DFT results

Crystal; Symmetry; Case; Functional; Substitutional energy [eV]
Rb2ThPbS4; P2/m; Sr substituting for Pb, 1 in 4; HSE; -3.48
trigonal Pt2Si; P31m; lead substitutional on platinum (PbPt) (11-fold site), 1 in every 18 substituted; r²SCAN; 2.35